DFT results

## aqueous [Pd(C10H12N2O8)]²⁻, square planar, singlet, ligand bound by 2 amine N and 2 carboxyl O; ligand, in any protonation state: ethylenediaminetetraacetate
ωB97M-V/SMD//B3LYP-D4 with no outer waters results
IAO-derived charge on the palladium atom: 0.88 e
intrinsic atomic orbital charge on the ethylenediaminetetraacetate ligand: -2.88 e